Calculated properties

Within r2SCAN, Th2O9P2 in Cmce, No. 64 is found to have a shear modulus of elasticity of 36.3 GPa, a Young's modulus E of 99.8 GPa, a Poisson ratio of 0.37, a density of 5.15 g cm⁻³, a K of 131 GPa and an AU of 1.7.
Within r2SCAN, Al4IrSrSi2 in P4/mmm, No. 123 is found to have an interband ε2 at 3 eV of 15 and an interband ε2 at 5 eV of 9.1.
Within r²SCAN+rVV10 shifted to the HSE06 gap, Np3LiRb2S8 in P1, No. 1 is found to have a calculated onset energy in excess of the band gap Eg of 0.16 eV, an energy at which direct absorption first reaches 10 per micrometre of 1.84 eV, a direct contribution to the absorption coefficient at 589 nm of 11 per μm and an ideal solar cell efficiency for a 0.5 μm thick absorber with direct absorption only of 27.5 %.
PtGeF6 in C2/m was studied in r²SCAN+rVV10, where its calculated band gap equals 2.05 eV.
Within r2SCAN, ordered Ta1.5Nb1.5Ru in Immm, No. 71 is found to have an average atomic basin volume of tantalum from Bader analysis of 16.6 Å^3, an average atomic basin volume of niobium from Bader analysis of 15.4 Å^3 and an average atomic basin volume of ruthenium from Bader analysis of 19.3 Å^3.
Within r2SCAN, MnBaP2S8 in P-3, No. 147 is found to have a VBM-referenced center of mass of the occupied S 3p partial DOS of -2.58 eV.
C8H18Cu2I2N2 in P21/c was studied in r²SCAN+rVV10, where its pressure derivative of the band gap equals 158 meV/GPa, its calculated change in band gap per unit volumetric strain equals -1.60 eV, its calculated slope of the minimum direct gap vs. ln(V/V0) equals -1.82 eV and its K equals 10.1 GPa.
Rb2TlNiF6 in R-3 was studied in HSE06, where its maximum absolute local magnetic moment on Ni (atomic-sphere integration) equals 1.72 Bohr magnetons.